Computed values

Formula	System	Functional	Length of the newly formed Ni-N bond in the product [Å]
SiO2(101) surface (α-cristobalite) bearing 4.9 OH/nm² as single silanols	reaction O-Ni(C5H5)* + N2H4 → O-Ni(NHNH2)* + CpH (co-reactant's ligand exchange; following O-H* + NiCp2 → O-Ni(C5H5)* + CpH; the grafted Ni is bonded to one O of the surface), 1.63 nm² cell	r²SCAN+rVV10	1.78